crystal & space group & system & method & surface energy [J/m2] \\
\hline
NbRh$_{4}$Pt$_{4}$ intermetallic & I4/mmm & (211) face & r2SCAN & 2.48 \\